Calculated properties

| compound | space group | system | functional | result | experiment |
|---|---|---|---|---|---|
| GeSiO4 | I-4 | - | G0W0@r²SCAN, with spin-orbit coupling where it matters, at 300 K | p-type DOS effective mass md* at the G₀W₀ level 15.97 m_e | - |
| Be2MgGd2Si2O10 | P2_1/c | temperature: 300 | Boltzmann equation in r²SCAN | average relative linewidth ⟨Γ/ω⟩ at 300 K from the r2SCAN phonon Boltzmann equation 1.37 %; fraction of the phonon thermal conductivity carried by interband tunneling at 300 K (r2SCAN BTE) 9.61 % | - |
| CaBa2Sb2 | Pnma | - | r²SCAN+rVV10 | ρ 4.86 g cm⁻³; energy relative to the most stable decomposition products 5 meV atom⁻¹; cohesive energy per atom 3.74 eV/atom | - |
| NaC6 | R3m | - | r²SCAN | volume per atom 11 Å³/atom | - |
| PrTlTe2 | R-3m | (0001) face | r²SCAN+rVV10 | surface energy γ 0.3 J m-2 | - |
| calcite-type aluminium orthoborate | R-3c | temperature: 300 | r²SCAN | maximum directional lattice thermal conductivity at 300 K from the Boltzmann transport equation with r2SCAN 45.21 W m⁻¹ K⁻¹; mean κ_lat at 300 K with no phonon–isotope scattering (r2SCAN phonon BTE) 44.95 W m⁻¹ K⁻¹; four-phonon scattering fraction for heat-carrying modes at 300 K from the Boltzmann transport equation with r2SCAN 3.0 %; phonon mean-free-path at a normalised accumulated thermal conductivity of 0.5 at 300 K (Peierls–Boltzmann equation, r²SCAN) 36.6 nm; a-axis lattice thermal conductivity at 300 K (r2SCAN, phonon BTE) 45.21 W m⁻¹ K⁻¹; b-axis lattice thermal conductivity at 300 K from the Boltzmann transport equation with r2SCAN 45.21 W m⁻¹ K⁻¹ | - |
| CaTa3ON5 | Iba2 | - | HSE | volume per atom 12 Å³/atom | - |
| carborundum (SiC) | P-3m1 | - | HSE | enthalpy of formation -0.2 eV/atom | SiC (phase not stated): formation enthalpy -65.3 kJ/mol (298 K) |